{"formula": "Cs2GeBr6 (110)", "sg": "Fm-3m", "case": "t_film = 15.1 Å", "xc": "DFT (r2SCAN)", "IP [eV]": 6.65}